DFT results

1. a free-standing (100) film of 6 cation layers cut from rutile (P42/mnm) TiO2, 2×2 cell, with 1 H2O taken up on each face per 54 Å² cell: one-shot HSE06 on r2SCAN+rVV10 orbitals and geometries (remark: not checked against measurements; these methods wrongly put other TiO2 phases below rutile) energy relative to bulk rutile (P42/mnm) and isolated H2O at 0 K 134.0 meV per cation